First-principles data

trigonal Zn5MgTe6 (P3m1) was studied in LDA, where its energy of formation equals -0.33 eV/atom. Within PBEsol, tetragonal InSn2Au (I-4m2) is found to have an energy of formation of 0.00 eV/atom. cubic AlZrSr2O6 (Fm-3m) was studied in rMS-RPBEl, where its energy of formation equals -2.80 eV/atom. Within MS-PBEl, tetragonal ordered WGe0.25Si1.75 (P4mm) is found to have an energy of formation of -0.23 eV/atom. Within OFR2, orthorhombic Au2InSb (Pmmm) is found to have an energy of formation of -0.13 eV/atom. Within optB88-vdW, AgAuIn2 (Amm2) (remark: doubtful: it includes the strain energy of another functional's geometry) is found to have an energy of formation of -0.11 eV/atom. tetragonal Al2ZnAgY (I4mm) was studied in MACE-MPA-0 (machine-learned potential), where its energy of formation equals -0.36 eV/atom. Within LDA, rhombohedral ZnY2GeO6 (R-3) is found to have an energy of formation of -2.95 eV/atom. triclinic ordered Ta0.5Nb3.5Al0.5Ga0.5Ge (P1) was studied in PBEsol, where its energy of formation equals -0.34 eV/atom. Within PBEsol, trigonal YLi3P2 (P-3m1) is found to have an energy of formation of -1.05 eV/atom. Within SCAN+rVV10, orthorhombic ordered Ba0.5Sr0.5PdGe3 (Amm2) is found to have an energy of formation of -0.67 eV/atom. Tl2GeClBr3 (Immm) was studied in r2SCAN, where its energy of formation equals -0.94 eV/atom. rhombohedral Al4FeLaGe2 (R-3m) was studied in r2SCAN, where its energy of formation equals -0.31 eV/atom. hexagonal LiCsS (P-6m2) was studied in r2SCAN+D3(BJ) (remark: doubtful: it includes the strain energy of another functional's geometry), where its energy of formation equals -1.39 eV/atom. Within PET-OMAD-S+D3(BJ) (machine-learned potential), monoclinic BiSb3Se4Te2 (Cm) is found to have an energy of formation of -0.24 eV/atom. triclinic Ga2MgTe3Se (P1) was studied in MS-PBEl, where its energy of formation equals -0.57 eV/atom. Within PBEsol, monoclinic AlSrSiP3 (P21) is found to have an energy of formation of -0.60 eV/atom. Within PBEsol, rhombohedral SnSc2MgO6 (R3) is found to have an energy of formation of -2.86 eV/atom. Ag2ZnPbS4 (I-4) was studied in r2SCAN+SOC, where its energy of formation equals -0.37 eV/atom. Within HSE06+D3(BJ), triclinic ordered LuI0.5Cl0.5Br2 (P1) is found to have an energy of formation of -2.24 eV/atom. orthorhombic Co2MoB4 (Immm) was studied in r2SCAN, where its energy of formation equals -0.35 eV/atom. orthorhombic AlGa5As4Sb2 (Pmm2) was studied in r2SCAN, where its energy of formation equals -0.38 eV/atom. Within AM05, Hg2Mg2S3Se (Pmm2) is found to have an energy of formation of -0.71 eV/atom. monoclinic CdAu2GeS3Se (Cm) was studied in PBEsol, where its energy of formation equals -0.21 eV/atom.